DFT results

Crystal  Symmetry  Case  Theory  Remark  Result
Ti5S8  C2/m  -  r²SCAN  -  formation energy -1.61 eV per atom
(1 0 2) Ga3ZnTh2 surface  #69  -  r2SCAN+rVV10  -  work function 3.92 eV
Sn5Se4  #14  interstitial P  a hydrogen-like model (on r2SCAN+rVV10's band mass)  a hydrogen-like estimate  defect's acceptor level, above the valence-band top 0.00 eV; defect's deepest level, from the nearer band edge 0.00 eV
BaY2S4  Pnma  -  r2SCAN, averaged at 300 K, over all directions  -  mean hole mass 1.03 mₑ
W5Ta  #65  -  r²SCAN  -  volume 16.2 Å³ per atom
K16Na16TiO48Te15  #143  -  HSE06  -  calculated band gap with spin-orbit coupling 4.28 eV
GaNb3  #86  -  PBEsol  -  magnetic moment 0.00 μB per atom
Sc5N4  #166  -  PBEsol  -  volume 12.6 Å³ per atom
PbTb2Te4  P2/m  -  r²SCAN  -  electronic permittivity by r2SCAN 9.54
ZnAg2SiTe4  #82  -  r2SCAN+rVV10  -  volume 29.3 Å³ per atom
Fe5Co4  I4/mmm  -  r²SCAN  -  largest atomic moment 3.02 μB; magnetisation 2.44 T; size of the spin polarisation at Fermi level 40 %; lead of parallel spins over the best other order 207 meV per magnetic atom
Ca3NF3  #221  -  HSE06  -  volume 15.8 Å³ per atom